First-principles data

According to LAK on r2SCAN geometries, a Zn atom (bonded to 4 O; 2.94 Å from the defect) at an O vacancy holding two H (charge 0; as two H on metals; the missing O was bonded to 3 In and 1 Zn; nearest metals In at 2.1 Å, In at 2.3 Å, Zn at 2.3 Å, In at 2.4 Å and Zn at 2.9 Å) in amorphous InGaZnO4 (remark: such values missed their lab check; a learned potential made the glass; includes a lasting rearrangement of the glass) has a C_Q(⁶⁷Zn) of 16.9 MHz.